Calculated properties

We ran LAK on Pb3SrS4 (R-3m, no. 166) and found that its E_form is -1.2 eV/atom.